First-principles data

Formula, Space group, Case, Functional, Remark, Result
OH-terminated α-cristobalite SiO₂(101) with 4.9 single Si-OH groups per nm², -, "band of the antisymmetric Hf-O stretch of O bonded to two Hf (mixed with the motion of the slab's own bonds; one mode per cell) at the reacting site after the step Hf-O-H* + HfCl4 → Hf-O-HfCl3* + HCl (earlier: HfCl4 binds at O-H and loses Cl as HCl, then H2O replaces the grafted group's Cl with OH, releasing HCl (three times)), cell area 1.6 nm²", r²SCAN+rVV10, "such values missed their lab check in r2SCAN+rVV10; the product may have lower forms; less sure, as it couples to atoms that were held", harmonic wavenumber 694 cm-1; harmonic frequency ω of the deuterated analog (D for H) 699 cm-1
monoclinic HfO₂, P2₁/c, "(V_Hf–V_O) defect complex, charge -3, spin 1/2, on the O site with 3 Hf at a mean 2.08 Å, about C1 symmetry, nucleus: O with 4 Hf at 2.12 to 2.26 Å, 4.88 Å from the atom with the most spin", HSE06 hybrid DFT, -, "¹⁷O isotropic hyperfine coupling constant -7.84 MHz; oxygen-17 anisotropic hyperfine constant b, defined by A∥ = a + 2b -1.13 MHz; spin-up minus spin-down electron count in the atom's Voronoi cell 0.009 electrons; net s-electron spin within the atom's projector augmented-wave sphere 0.001 electrons; p-projected spin magnetization within the atom's PAW sphere 0.004 electrons"
Σ83 (119)[1-10] symmetric tilt grain boundary in fcc Au, -, -, r2SCAN meta-GGA, this method missed its lab check; may include another fault beside the boundary; a lower structure may exist; may depend on the cell's size, grain-boundary energy γGB 0.289 J/m²; excess volume per unit area 0.23 Å
"threefold-coordinated Ge atom with one dangling bond and three Ge neighbours, near the interface between SiO₂ and Ge(001)", -, "0.7 Å into the Ge from interface 1, total charge 0, reaction: Ge• + H2 → Ge-H + H", HSE06 hybrid DFT, one path at one site in one model; not checked against measurements, "initial-state energy on the reaction path, measured from the bare neutral dangling bond and isolated H₂ 0.02 eV; apparent activation energy relative to the separated neutral dangling bond and gas-phase H₂ 1.57 eV; formation energy of the final state from the neutral dangling bond and gas-phase H₂ 1.46 eV; ΔE of reaction, isolated reactants to isolated products 1.43 eV"
gaseous TaCl⁻, -, "quartet, anion of: tantalum monochloride", ωB97X-D3(BJ), -, Hirshfeld charge q(Ta) -0.57 e; Hirshfeld charge q(Cl) -0.43 e; Hirshfeld ρs(Ta) 2.90; Hirshfeld ρs(Cl) 0.10
wurtzite AlN with Mg on 25% of the cation sites and Sn on 25% of the cation sites, -, "stress-free, one quasi-random Al24Mg12Sn12N48 cell", r²SCAN+rVV10, -, crystallographic density 4.374 g/cm3; effective frequency of polar phonons polarized perpendicular to c 566 cm-1; effective polar phonon frequency along c 517 cm-1
diamond cubic Si, Fd3̄m, "(Te_Si–V_Si) defect complex, μ_tot(q = 0) = 2 μB, μ_tot(q = -1) = 1 μB", DD-r²SCAN, "the spin is unsure; such barriers missed their lab check, and real ones can be far lower", "Eb (Marcus), electron capture, q = 0 0.00 eV; activation barrier for capture of a hole at charge -1, Marcus model 0.86 eV"
zinc-blende SiGe, F-43m, "vacancy of Ge, an ordered alloy, charge -3, spin 1/2, about C2v symmetry, nucleus: Ge with 4 Si at 2.40 to 2.47 Å, 2.47 Å from the atom with the most spin, mean of 4 alike", HSE06 hybrid DFT, "a lower, rearranged state exists; the state is in doubt", spin-up minus spin-down electron count in the atom's Voronoi cell 0.013 electrons; p-projected spin magnetization within the atom's PAW sphere 0.002 electrons; d contribution to the site's PAW-sphere spin magnetisation 0.002 electrons
wurtzite-structure Al₀.₆₇Sc₀.₃₃N containing 2.08 at.% calcium and 2.08 at.% titanium relative to total cations, -, "no applied stress, one SQS realization with cell contents Al₃₀Sc₁₆TiCaN₄₈, uniformly poled (one domain)", DFT (PBEsol), not checked against measurements, "e33 2.80 C m⁻²; e31 -0.73 C m⁻²; e15 -0.25 C m⁻²; e31,f -2.86 C m⁻²"
the gas-phase dissociative electron attachment e⁻ + tBuCOOH → (CH3)2CC(O)OH + CH3⁻, -, parent molecule: pivalic acid, r²SCAN-D4//ωB97X-D3(BJ), not checked against measurements, 0 K thermochemical threshold energy 2.99 eV
Ti₂AlN, P6₃/mmc, "Hᵢ, 1 bar H₂ atmosphere, in the absence of compound formation", RPBE on rescaled r²SCAN geometries, not checked against measurements, log10 of the equilibrium concentration of dissolved H in atoms per host atom at 100 °C -7.0; log10 of the equilibrium concentration of dissolved H in atoms per host atom at 400 °C -5.4; log10 of the equilibrium concentration of dissolved H in atoms per host atom at 800 °C -4.7
gas-phase dissociation i-C3F7I⁺ → CF3CFICF2 + F⁺, -, parent molecule: heptafluoro-2-iodopropane, ωB97M-V//ωB97X-D3(BJ), not checked against measurements, dissociation energy at 0 K 12.45 eV
ligand dissociation (Al(CH₃CH(CH₂)CH₃)3Br* → Al(CH₃CH(CH₂)CH₃)2Br* + CH₃CH(CH₂)CH₃*) on the Al termination of Al₃Ta(110), -, -, harmonic transition-state theory on RPBE//rev-vdW-DF2, "only an estimate, as no saddle converged", "log10 of the forward rate coefficient in s⁻¹ at 200 °C 6.6; log10 of the forward rate coefficient in s⁻¹ at 300 °C 7.7; log10 of the forward rate coefficient in s⁻¹ at 400 °C 8.4; common logarithm of the rate constant of the back reaction in s⁻¹ per site, at 300 °C and unit coverages 5.8"
amorphous InGaZnO_x (In/Ga/Zn molar ratio 3/1/2), -, "In atom (bonded to 6 O; to 5 O without the defect; 2.66 Å from the defect) at interstitial H (charge -1; as a hydroxyl; nearest metals Zn at 2.2 Å, In at 2.4 Å, In at 2.6 Å, In at 2.7 Å and Ga at 3.0 Å)", r2SCAN meta-GGA, "not checked against measurements; a learned potential made the glass; metals trap two of the electrons, and in HSE06 such forms are almost never as stable as charge +1; without the cell's charged background, about 0.2 eV higher per unit of positive charge; with the core hole its sign may differ", "In 1s binding energy shift without final-state effects, relative to the In average in the defect-free film -0.23 eV; ΔEB(In 1s, initial state) with respect to the same site in the defect-free cell -0.38 eV"
bare β-Si₃N₄ (0001) surface, -, "O atom (bonded to O, and to N of the surface) of intact adsorbed O2, 0.67 nm⁻² coverage", HSE06 ΔSCF on r²SCAN+rVV10 geometries, "its lab check passed, but had no case like this; the surface is metastable, as it has a lower form; at best metastable, as a reacted form is lower; less sure, as electrons probably drifted into a level that the hole pulls down", O 1s XPS peak position on a binding-energy scale zeroed at the adsorbate-free surface's vacuum level and calibrated with one measured line 539.84 eV
the gas-phase reaction CoCl(CO)4 → CoCl(CO)3 + CO, -, -, a collision-limit estimate on r²SCAN-D4//PBE0-D3(BJ), not checked against measurements; a ground state's spin is unsure, "log10(k∞,max/s⁻¹) at 200 °C 11.8; log10(k∞,max/s⁻¹) at 300 °C 13.0"
iron substituting for aluminum at the 180-degree domain wall on (213̄0) in wurtzite AlN, -, "IDB*-type boundary kinked every 2½ cells, advancing by displacement of its kinks, defect in the 0 charge state, 82 Å² of wall per defect", r²SCAN+rVV10, -, d_min(Fe) at the lowest-energy domain-wall site 1.94 Å; Bader charge of Fe at its most stable site at the domain wall 1.52 e; magnetic moment of Fe (at its best place at the wall) 3.87 μB; distance from Fe to its nearest bonded neighbour in the preferred domain 1.95 Å; AIM charge of Fe (Bader partitioning) in the domain of lowest energy 1.53 e; magnetic moment of Fe (in its preferred domain) 3.88 μB
CaCu, P2₁/m, "r2SCAN-relaxed structure, b < a < c", HSE06 + Boltzmann transport with a constant relaxation time, the same calculation in r2SCAN missed its lab check on Hall coefficients for a constant mean free path; so anisotropic that a polycrystal's value can lie far from the mean, "ordinary Hall coefficient R0 in the weak-field limit at 295 K, averaged over directions (negative for electron-like carriers) -2.71 ×10⁻¹⁰ m³/C"
Li2AuGa, F-43m, r2SCAN structure, r²SCAN + SOC + Boltzmann transport with a constant mean free path, the same calculation in r2SCAN missed its lab check, apparent Hall density at T = 295 K based on the magnitude of the average RH 11.1 ×10²² cm⁻³; Hall mobility per nm of mean free path at 295 K 0.616 cm2/V·s
isolated Ir adatom at an Sn-alloyed A-type step edge on Ir(111) (Sn in alternate edge sites), -, -, r²SCAN+rVV10, "this method missed its lab check on metal adatoms; the added element's arrangement is assumed; one such structure, met by chance", "E_ads relative to the isolated atom, incorporated or surface-restructured configuration -8.023 eV"
InGaZnO₄, P2/m, "(N_O–Sn_Ga) defect complex, Ga and Zn ordered in rows, charge +1, spin 1/2, on the O site with 2 Ga and 2 Zn at a mean 2.03 Å, about C1 symmetry, nucleus: Ga with 4 O at 1.86 to 2.23 Å and 1 N at 1.92 Å, 1.92 Å from the atom with the most spin", DD-PBE0 on HSE06 geometries, -, ⁶⁹Ga nuclear quadrupole coupling eQV_zz/h 17.9 MHz; spin-up minus spin-down electron count in the atom's Voronoi cell -0.007 electrons
"bare, unpassivated (1̄11) surface of the monoclinic polymorph of ZrO₂", -, "N atom (bonded to 2 C and Hf; one of 2 alike) of intact adsorbed Hf(NEtMe)4, 0.75 nm⁻² coverage", r²SCAN ΔSCF on r²SCAN+rVV10 geometries, "its lab check passed, but had no case like this", N 1s XPS peak position on a binding-energy scale zeroed at the adsorbate-free surface's vacuum level and calibrated with one measured line 402.10 eV
wurtzite GaN, -, "(Fᵢ–Fᵢ) defect complex, charge -1, spin 1/2, about Cs symmetry, nucleus: Ga with 4 N at 1.90 to 1.97 Å, 1.9 Å from the atom with the most spin, mean of 2 alike", DD-PBE0 on HSE06 geometries, the isotropic part lacks core polarization, Fermi contact term for ⁶⁹Ga -85.1 MHz; axial hyperfine coupling constant b of ⁶⁹Ga (with A∥ = a + 2b) -1.67 MHz
wurtzite AlN with Zn on 12.5% of the cation sites and Ti on 12.5% of the cation sites, -, "stress-free, one quasi-random Al36Zn6Ti6N48 cell", r²SCAN+rVV10, -, effective coordination number (ECN) of N 3.9; mean bond length at N sites 1.905 Å